Q: What does HSE06 give for Na₂LiBN₂ (I4/mmm, #139)?
A: The net moment is 0.00 μB/atom.